Calculated properties

[r2SCAN+rVV10] Pm3̄m HfRu(100) deposited on P6₃/mmc Cr₂AlC(0001): ideal work of separation = 4.72 J/m2, shortest interfacial contact distance = 2.36 Å, ΔΦ (HfRu relative to Cr₂AlC) = -0.54 eV